Simulation summary

HSE06 gives Ag2HgSnS2Se2 [P1] (P1 atomic arrangement with 67% mixed pairs) a theoretical band gap of 0.6 eV.

HSE06+D3 gives SrCaBi4O8 [Cm] a theoretical band gap of 3.9 eV.